PBE run on rhombohedral Al2 La1 Lu1 O6 (R32), -2.4% (0001) biaxial strain finished: strain energy per atom = 18.79 meV per atom, average in-plane normal stress (+ tensile, − compressive) = -11.79 GPa
PET-OMAD-S+D3(BJ) (machine-learned potential) run on InGa2PAs2 (Imm2), -3% biaxial strain in the (001) plane, other dimensions held finished: strain energy per atom = 21.27 meV per atom, average in-plane normal stress (+ tensile, − compressive) = -5.335 GPa
r2SCAN run on tetragonal Br1 Cs3 I2 (I4/mmm), -0.75% (001) biaxial strain finished: strain energy per atom = 0.519 meV per atom, average in-plane normal stress (+ tensile, − compressive) = -0.213 GPa
PBE run on Mo3 S6 Se2 Ti1, two-dimensional structure, in-plane ε_xx = ε_yy = +3% finished: strain energy per atom = 20.42 meV per atom, average in-plane stress (tensile positive) = 3.502 N/m
PBE run on cubic Ba2 O6 Sn1 Ti1 (Fm-3m), (001)-plane biaxial strain: +1.6%, cell clamped out of plane finished: strain energy per atom = 7.272 meV per atom, average in-plane normal stress (+ tensile, − compressive) = 4.974 GPa
EAM (force field) run on L12 Pd3Au (Pm-3m), -1% biaxial strain in the (110) plane finished: strain energy per atom = 2.152 meV per atom, average in-plane normal stress (+ tensile, − compressive) = -2.260 GPa
SevenNet-0 (machine-learned potential) run on triclinic ordered KLi4Ta0.5Nb0.5O5 (P1), +1.6% (010) biaxial strain finished: strain energy per atom = 2.738 meV per atom, average in-plane normal stress (+ tensile, − compressive) = 2.332 GPa
PBE+D3(BJ) run on aluminum antimonide, -0.8% axial strain in the [110] direction finished: strain energy per atom = 0.467 meV per atom, uniaxial stress σ (positive in tension) = -0.632 GPa
PW91 run on rhombohedral ordered ScIn0.5Ga0.5O3 (R3), +1% (0001) biaxial strain finished: strain energy per atom = 2.170 meV per atom, average in-plane normal stress (+ tensile, − compressive) = 3.309 GPa
PET-MAD-S 1.6 (machine-learned potential) run on rhombohedral Ba1 Pb3 (R-3m), [0001] axis strained by +2%, remaining dimensions unchanged finished: strain energy per atom = 2.210 meV per atom, uniaxial stress σ (positive in tension) = 1.015 GPa
PBEsol run on monoclinic F2 O9 Pb2 Ti4 (C2/m), strained +2.25% in shear between [010] and [100] finished: strain energy per atom = 1.132 meV per atom, shearing stress (τ) = 1.307 GPa
PBE+D3 run on monoclinic As1 Bi4 I1 Te4 (C2/m), (100)-plane biaxial strain: +3%, cell clamped out of plane finished: strain energy per atom = 15.80 meV per atom, average in-plane normal stress (+ tensile, − compressive) = 2.289 GPa
GFN1-xTB (tight binding) run on w-BN (P63mc), -1% biaxial strain in the (10-10) plane finished: strain energy per atom = 3.829 meV per atom, average in-plane normal stress (+ tensile, − compressive) = -10.58 GPa
GFN1-xTB (tight binding) run on rhombohedral ordered Hf0.25Ti0.75N (R-3m), [0001] axis strained by +2%, remaining dimensions unchanged finished: strain energy per atom = 4.344 meV per atom, uniaxial stress σ (positive in tension) = 6.870 GPa
GFN1-xTB (tight binding) run on trigonal B2 N1 P1 (P3m1), +1% axial strain in the [1-100] direction finished: strain energy per atom = 1.109 meV per atom, uniaxial stress σ (positive in tension) = 3.880 GPa
EAM (force field) run on trigonal Al4 Cu2 Ni3 Pt1 (P3m1), +1% (10-10) biaxial strain finished: strain energy per atom = 0.711 meV per atom, average in-plane normal stress (+ tensile, − compressive) = 0.768 GPa
PBEsol run on tetragonal ordered GaP0.5Sb0.5 (P-4m2), +0.5% (001) biaxial strain finished: strain energy per atom = 0.332 meV per atom, average in-plane normal stress (+ tensile, − compressive) = 0.532 GPa
MACE-MPA-0 (machine-learned potential) run on hexagonal Cu1 Lu3 S3 Te2 (P-62m), -3% (10-10) biaxial strain finished: strain energy per atom = 2.007 meV per atom, average in-plane normal stress (+ tensile, − compressive) = -0.829 GPa
PBEsol run on monoclinic ordered Ga0.75Al0.25As (Pm), -1% (001) biaxial strain finished: strain energy per atom = 2.447 meV per atom, average in-plane normal stress (+ tensile, − compressive) = -1.698 GPa
PET-OMat-S (machine-learned potential) run on tetragonal As3 Ga1 In2 (I-4m2), -1.2% (001) biaxial strain finished: strain energy per atom = 1.932 meV per atom, average in-plane normal stress (+ tensile, − compressive) = -0.942 GPa
PET-OMAD-S (machine-learned potential) run on orthorhombic ordered Ta0.6Nb0.4N (Amm2), -0.5% (001) biaxial strain finished: strain energy per atom = 1.229 meV per atom, average in-plane normal stress (+ tensile, − compressive) = -3.566 GPa
PET-OMAD-S (machine-learned potential) run on Ta2O5 (Cmmm), +0.8% biaxial strain in the (001) plane finished: strain energy per atom = 3.033 meV per atom, average in-plane normal stress (+ tensile, − compressive) = 4.330 GPa
GFN1-xTB (tight binding) run on monoclinic Al1 Ga3 In2 P6 (Cm), +3% axial strain in the [010] direction finished: strain energy per atom = 5.946 meV per atom, uniaxial stress σ (positive in tension) = 2.696 GPa
r2SCAN run on stishovite (silicon dioxide), -1.2% axial strain in the [110] direction finished: strain energy per atom = 2.168 meV per atom, uniaxial stress σ (positive in tension) = -7.566 GPa